Simulation summary

DFT-PBEsol predicts that intermetallic Co₄NiCu₃ in R-3m, #166 (+1% biaxial strain in the (10-10) plane) has a net magnetization of 0.86 Bohr magnetons per atom. DFT (LDA) predicts that hexagonal chromium heminitride (-0.8% uniaxial strain along [0001]) has an electronic density of states near the Fermi level (within about 0.2 eV) of 1.022 states/eV per atom.